{"formula": "gas-phase reaction Ru(Me-amd)2 + H2O → Ru(OH)(Me-amd) + HMe-amd", "case": "Me-amd: N,N'-dimethylacetamidinato", "xc": "transition-state theory on PBE0-D3(BJ)", "remark": "not checked against measurements; the saddle lies below the separated products; the barrier from the reactants' complex may be much higher", "base-10 logarithm of the per-molecule reaction rate in s⁻¹ at 300 °C and p(co-reactant) = 100 Pa": -2.0, "base-10 logarithm of the per-molecule reaction rate in s⁻¹ at 400 °C and p(co-reactant) = 100 Pa": -0.2}